Simulation summary

Calculations on the reaction Ga(CH3)3(g) + H* → Ga(CH3)2* + CH4(g) (exchange with a surface group; the two bonds swap partners) at a surface Sn atom next to Ge on hydrogen-passivated germanium (001) surface with 2×1 periodicity (surface supercell of 2.56 nm²) with r²SCAN+rVV10 yield a R(Ga-Sn) in the transition-state geometry, new bond of 2.92 Å, a R(C-H) in the transition-state geometry, new bond of 1.61 Å, a d(Ga–C) at the TS (bond cleaved) of 2.15 Å, a d(Sn–H) at the TS (bond cleaved) of 2.07 Å and a lower limit of the transition-state imaginary frequency of 993 cm⁻¹.